Computed values

Calculations on an isolated slab with 6 metal-atom layers built from bulk P21/c Hf0.5Zr0.5O2 in the (010) orientation (Hf and Zr in alternate planes, with 1 × (O added as a peroxide) on each face per 27 Å² cell) with r2SCAN+rVV10 (remark: not checked against measurements) yield a σ_surf along the 5.11 Å cell vector (tension-positive convention) of 0.62 N/m, a surface stress in the in-plane direction orthogonal to the 5.11 Å edge of the surface cell (positive values tensile) of 5.07 N/m and a magnitude of the shear component of the surface stress along the 5.11 Å axis of 0.05 N/m.